Computed values

partially Cl-substituted Ge(110):H (one H per top Ge atom, 2.2 H nm⁻² exchanged for Cl), reaction H(surface) + 1/2 Cl2(g) → Cl(surface) + 1/2 H2(g), 1.36 nm² cell; HSE06//r2SCAN+rVV10 (remark: r2SCAN+rVV10 missed its lab check on metals); mean differential reaction energy over the range from zero to this coverage -1.48 eV
Si(100)-(2×1):Br (one Br on each dimer atom) with 3.4 Br per nm² replaced by F, reaction Br(surface) + HF(g) → F(surface) + HBr(g), 1.18 nm² cell; rev-vdW-DF2//r2SCAN+rVV10 (remark: r2SCAN+rVV10 missed its lab check on metals); mean differential reaction energy over the range from zero to this coverage -0.12 eV; ΔE$_{r}$ averaged over the coverage interval starting at 1.7 nm⁻² and ending at this coverage -0.10 eV
O/Ir(100) with 10.2 O atoms nm⁻² adsorbed on the originally clean surface, reaction H2O(g) → O(surface) + H2(g), 1.18 nm² cell; RPBE//r2SCAN+rVV10 (remark: r2SCAN+rVV10 missed its lab check; a rebuilt layer, which a real surface needn't reach); mean differential reaction energy over the range from zero to this coverage 1.00 eV
Br/Rh(111) with 1.3 Br atoms nm⁻² adsorbed on the originally clean surface, reaction HBr(g) → Br(surface) + 1/2 H2(g), 0.75 nm² cell; RPBE//r2SCAN+rVV10 (remark: r2SCAN+rVV10 missed its lab check; its electronic state is in doubt; r2SCAN+rVV10's magnetism here may be an artefact); mean differential reaction energy over the range from zero to this coverage -1.11 eV